DFT results

According to DFT-r2SCAN, Y2TiPt4Si3 [P-4m2] has a plasma energy of 2.62 eV, an RMS Fermi velocity of 2.55 ×10⁵ m/s, a bulk resistivity × electron mean free path of 20.6 ×10⁻¹⁶ Ω m², a minimum plasma frequency of 1.65 eV, a Drude plasma energy (maximum over directions) of 2.99 eV and a ρλ product along the best axis of 15.7 ×10⁻¹⁶ Ω m².
According to DFT-r2SCAN, Ca3AuGa3Ge2 [P-62m] has a plasma energy of 3.10 eV, an RMS Fermi velocity of 6.71 ×10⁵ m/s, a bulk resistivity × electron mean free path of 35.4 ×10⁻¹⁶ Ω m², a minimum plasma frequency of 2.99 eV, a Drude plasma energy (maximum over directions) of 3.31 eV and a ρλ product along the best axis of 29.6 ×10⁻¹⁶ Ω m².
According to DFT-r2SCAN, Th3AlC3 [P4/mmm] has a plasma energy of 3.06 eV, an RMS Fermi velocity of 4.80 ×10⁵ m/s, a bulk resistivity × electron mean free path of 26.4 ×10⁻¹⁶ Ω m², a minimum plasma frequency of 2.78 eV, a Drude plasma energy (maximum over directions) of 3.20 eV and a ρλ product along the best axis of 24.2 ×10⁻¹⁶ Ω m².
At the DFT-r2SCAN level, Y6MgPd2 [Immm] shows a plasma energy of 1.59 eV, an RMS Fermi velocity of 1.68 ×10⁵ m/s, a bulk resistivity × electron mean free path of 36.2 ×10⁻¹⁶ Ω m², a minimum plasma frequency of 1.31 eV, a Drude plasma energy (maximum over directions) of 1.92 eV and a ρλ product along the best axis of 26.6 ×10⁻¹⁶ Ω m².
At the DFT-r2SCAN level, ZrTiAl [Cmcm] shows a plasma energy of 2.38 eV, an RMS Fermi velocity of 2.67 ×10⁵ m/s, a bulk resistivity × electron mean free path of 25.4 ×10⁻¹⁶ Ω m², a minimum plasma frequency of 2.03 eV, a Drude plasma energy (maximum over directions) of 2.83 eV and a ρλ product along the best axis of 20.5 ×10⁻¹⁶ Ω m².
At the DFT-r2SCAN level, V3SnC [Cmcm] shows a plasma energy of 1.36 eV, an RMS Fermi velocity of 1.57 ×10⁵ m/s, a bulk resistivity × electron mean free path of 49.4 ×10⁻¹⁶ Ω m², a minimum plasma frequency of 0.94 eV, a Drude plasma energy (maximum over directions) of 1.70 eV and a ρλ product along the best axis of 31.2 ×10⁻¹⁶ Ω m².
At the DFT-r2SCAN level, CaPdZnSi2 [I-4m2] shows a plasma energy of 5.28 eV, an RMS Fermi velocity of 8.46 ×10⁵ m/s, a bulk resistivity × electron mean free path of 15.2 ×10⁻¹⁶ Ω m², a minimum plasma frequency of 5.14 eV, a Drude plasma energy (maximum over directions) of 5.56 eV and a ρλ product along the best axis of 13.3 ×10⁻¹⁶ Ω m².
According to DFT-r2SCAN, Cu4ZnGe [Cmcm] has a plasma energy of 6.73 eV, an RMS Fermi velocity of 8.43 ×10⁵ m/s, a bulk resistivity × electron mean free path of 9.79 ×10⁻¹⁶ Ω m², a minimum plasma frequency of 5.49 eV, a Drude plasma energy (maximum over directions) of 7.48 eV and a ρλ product along the best axis of 8.23 ×10⁻¹⁶ Ω m².
At the DFT-r2SCAN level, Ni4AlSi3 [R3] shows a plasma energy of 3.10 eV, an RMS Fermi velocity of 4.26 ×10⁵ m/s, a bulk resistivity × electron mean free path of 23.4 ×10⁻¹⁶ Ω m², a minimum plasma frequency of 3.05 eV, a Drude plasma energy (maximum over directions) of 3.13 eV and a ρλ product along the best axis of 23.3 ×10⁻¹⁶ Ω m².
According to DFT-r2SCAN, V5Al2 [C2/m] has a plasma energy of 1.68 eV, an RMS Fermi velocity of 1.68 ×10⁵ m/s, a bulk resistivity × electron mean free path of 31.4 ×10⁻¹⁶ Ω m², a minimum plasma frequency of 1.21 eV, a Drude plasma energy (maximum over directions) of 2.29 eV and a ρλ product along the best axis of 17.5 ×10⁻¹⁶ Ω m².
According to DFT-r2SCAN, Y3Cu2Ge3 [Cmcm] has a plasma energy of 2.60 eV, an RMS Fermi velocity of 3.77 ×10⁵ m/s, a bulk resistivity × electron mean free path of 29.2 ×10⁻¹⁶ Ω m², a minimum plasma frequency of 2.56 eV, a Drude plasma energy (maximum over directions) of 2.63 eV and a ρλ product along the best axis of 28.3 ×10⁻¹⁶ Ω m².
According to DFT-r2SCAN, Zr5Si2Bi2 [Cmce] has a plasma energy of 2.12 eV, an RMS Fermi velocity of 2.34 ×10⁵ m/s, a bulk resistivity × electron mean free path of 28.6 ×10⁻¹⁶ Ω m², a minimum plasma frequency of 1.61 eV, a Drude plasma energy (maximum over directions) of 2.41 eV and a ρλ product along the best axis of 23.1 ×10⁻¹⁶ Ω m².
According to DFT-r2SCAN, Sc12Mn5C15 [P-62m] has a plasma energy of 1.68 eV, an RMS Fermi velocity of 1.92 ×10⁵ m/s, a bulk resistivity × electron mean free path of 36.5 ×10⁻¹⁶ Ω m², a minimum plasma frequency of 1.28 eV, a Drude plasma energy (maximum over directions) of 2.28 eV and a ρλ product along the best axis of 19.0 ×10⁻¹⁶ Ω m².
According to DFT-r2SCAN, La3Co13B2 [P6/mmm] has a plasma energy of 2.96 eV, an RMS Fermi velocity of 2.20 ×10⁵ m/s, a bulk resistivity × electron mean free path of 16.5 ×10⁻¹⁶ Ω m², a minimum plasma frequency of 2.73 eV, a Drude plasma energy (maximum over directions) of 3.37 eV and a ρλ product along the best axis of 15.5 ×10⁻¹⁶ Ω m².
According to DFT-r2SCAN, Mg2InSn2 [Cmmm] has a plasma energy of 7.80 eV, an RMS Fermi velocity of 12.2 ×10⁵ m/s, a bulk resistivity × electron mean free path of 10.5 ×10⁻¹⁶ Ω m², a minimum plasma frequency of 7.21 eV, a Drude plasma energy (maximum over directions) of 8.58 eV and a ρλ product along the best axis of 8.96 ×10⁻¹⁶ Ω m².
At the DFT-r2SCAN level, Gd2Al [Pnma] shows a plasma energy of 2.33 eV, an RMS Fermi velocity of 2.70 ×10⁵ m/s, a bulk resistivity × electron mean free path of 26.7 ×10⁻¹⁶ Ω m², a minimum plasma frequency of 2.26 eV, a Drude plasma energy (maximum over directions) of 2.44 eV and a ρλ product along the best axis of 25.0 ×10⁻¹⁶ Ω m².
According to DFT-r2SCAN, TiNb3Ga2C2 [P3m1] has a plasma energy of 3.49 eV, an RMS Fermi velocity of 4.29 ×10⁵ m/s, a bulk resistivity × electron mean free path of 19.1 ×10⁻¹⁶ Ω m², a minimum plasma frequency of 2.25 eV, a Drude plasma energy (maximum over directions) of 3.96 eV and a ρλ product along the best axis of 15.4 ×10⁻¹⁶ Ω m².
According to DFT-r2SCAN, TiTaWRh [F-43m] has a plasma energy of 3.18 eV, an RMS Fermi velocity of 4.47 ×10⁵ m/s and a bulk resistivity × electron mean free path of 23.3 ×10⁻¹⁶ Ω m².
According to DFT-r2SCAN, CuPd2S4 [Fd-3m] has a plasma energy of 3.07 eV, an RMS Fermi velocity of 3.19 ×10⁵ m/s and a bulk resistivity × electron mean free path of 17.8 ×10⁻¹⁶ Ω m².
At the DFT-r2SCAN level, Au2GaBi [C2/m] shows a plasma energy of 8.06 eV, an RMS Fermi velocity of 11.8 ×10⁵ m/s, a bulk resistivity × electron mean free path of 9.29 ×10⁻¹⁶ Ω m², a minimum plasma frequency of 7.78 eV, a Drude plasma energy (maximum over directions) of 8.21 eV and a ρλ product along the best axis of 8.96 ×10⁻¹⁶ Ω m².
At the DFT-r2SCAN level, TiAl5 [Cmmm] shows a plasma energy of 5.01 eV, an RMS Fermi velocity of 4.85 ×10⁵ m/s, a bulk resistivity × electron mean free path of 10.4 ×10⁻¹⁶ Ω m², a minimum plasma frequency of 4.23 eV, a Drude plasma energy (maximum over directions) of 5.76 eV and a ρλ product along the best axis of 8.22 ×10⁻¹⁶ Ω m².
At the r²SCAN+rVV10 level, AuBi2Se [R-3m] shows a plasma energy of 7.96 eV, an RMS Fermi velocity of 11.8 ×10⁵ m/s, a bulk resistivity × electron mean free path of 9.60 ×10⁻¹⁶ Ω m², a minimum plasma frequency of 7.61 eV, a Drude plasma energy (maximum over directions) of 8.13 eV and a ρλ product along the best axis of 9.36 ×10⁻¹⁶ Ω m².
At the DFT-r2SCAN level, Zr3AuAl3Si2 [P-62m] shows a plasma energy of 2.04 eV, an RMS Fermi velocity of 2.13 ×10⁵ m/s, a bulk resistivity × electron mean free path of 31.6 ×10⁻¹⁶ Ω m², a minimum plasma frequency of 1.98 eV, a Drude plasma energy (maximum over directions) of 2.14 eV and a ρλ product along the best axis of 25.2 ×10⁻¹⁶ Ω m².
According to DFT-r2SCAN, La8Ge5Si [I-4] has a plasma energy of 0.46 eV, an RMS Fermi velocity of 3.46 ×10⁵ m/s, a bulk resistivity × electron mean free path of 880 ×10⁻¹⁶ Ω m², a minimum plasma frequency of 0.45 eV, a Drude plasma energy (maximum over directions) of 0.46 eV and a ρλ product along the best axis of 857 ×10⁻¹⁶ Ω m².
At the DFT-r2SCAN level, Y3VCo8 [R3m] shows a plasma energy of 2.17 eV, an RMS Fermi velocity of 1.78 ×10⁵ m/s, a bulk resistivity × electron mean free path of 21.6 ×10⁻¹⁶ Ω m², a minimum plasma frequency of 2.10 eV, a Drude plasma energy (maximum over directions) of 2.20 eV and a ρλ product along the best axis of 21.3 ×10⁻¹⁶ Ω m².
According to DFT-r2SCAN, TaCrMn4 [F-43m] has a plasma energy of 2.01 eV, an RMS Fermi velocity of 1.87 ×10⁵ m/s and a bulk resistivity × electron mean free path of 24.6 ×10⁻¹⁶ Ω m².
At the DFT-r2SCAN level, BaMg3Ag [P63/mmc] shows a plasma energy of 3.88 eV, an RMS Fermi velocity of 4.58 ×10⁵ m/s, a bulk resistivity × electron mean free path of 16.9 ×10⁻¹⁶ Ω m², a minimum plasma frequency of 3.76 eV, a Drude plasma energy (maximum over directions) of 4.09 eV and a ρλ product along the best axis of 16.3 ×10⁻¹⁶ Ω m².
At the r²SCAN+U level, CrAm2O4 [I4/mmm] shows a plasma energy of 0.29 eV, an RMS Fermi velocity of 0.74 ×10⁵ m/s, a bulk resistivity × electron mean free path of 451 ×10⁻¹⁶ Ω m², a minimum plasma frequency of 0.27 eV, a Drude plasma energy (maximum over directions) of 0.31 eV and a ρλ product along the best axis of 406 ×10⁻¹⁶ Ω m².
At the DFT-r2SCAN level, Ta5Ni4As4 [I4/m] shows a plasma energy of 2.40 eV, an RMS Fermi velocity of 2.85 ×10⁵ m/s, a bulk resistivity × electron mean free path of 25.2 ×10⁻¹⁶ Ω m², a minimum plasma frequency of 2.32 eV, a Drude plasma energy (maximum over directions) of 2.57 eV and a ρλ product along the best axis of 22.2 ×10⁻¹⁶ Ω m².
At the DFT-r2SCAN level, Y3Mg3Pd2Au [P-62m] shows a plasma energy of 3.55 eV, an RMS Fermi velocity of 3.56 ×10⁵ m/s, a bulk resistivity × electron mean free path of 16.7 ×10⁻¹⁶ Ω m², a minimum plasma frequency of 2.65 eV, a Drude plasma energy (maximum over directions) of 4.87 eV and a ρλ product along the best axis of 8.84 ×10⁻¹⁶ Ω m².
At the DFT-r2SCAN level, YPt2Al5 [Immm] shows a plasma energy of 5.12 eV, an RMS Fermi velocity of 8.31 ×10⁵ m/s, a bulk resistivity × electron mean free path of 16.2 ×10⁻¹⁶ Ω m², a minimum plasma frequency of 4.93 eV, a Drude plasma energy (maximum over directions) of 5.26 eV and a ρλ product along the best axis of 15.4 ×10⁻¹⁶ Ω m².
According to DFT-r2SCAN, Mn3Te2Se2 [C2/m] has a plasma energy of 1.96 eV, an RMS Fermi velocity of 2.72 ×10⁵ m/s, a bulk resistivity × electron mean free path of 40.9 ×10⁻¹⁶ Ω m², a minimum plasma frequency of 1.37 eV, a Drude plasma energy (maximum over directions) of 2.26 eV and a ρλ product along the best axis of 30.5 ×10⁻¹⁶ Ω m².